[rev-vdW-DF2] O3 on Ru(0001) with one hcp-hollow O per four surface Ru atoms in a (2×2) arrangement, coverage 0.99 per nm², reacted: split into O (on Ru) and O2 (on Ru), 1 O-O bond opened (remark: not checked against measurements; other products may be lower): reactive adsorption energy from the gas (negative if exothermic) = -5.86 eV
[vdW-DF2] Rh(111) with adsorbed NF3 and no other surface species or termination layer, coverage 1.01 per nm², reacted: split into N (on Rh) and 3 × F (on Rh), 3 F-N bonds opened (remark: the same calculation in r2SCAN+rVV10 missed its lab check; other products may be lower): reactive adsorption energy from the gas (negative if exothermic) = -6.51 eV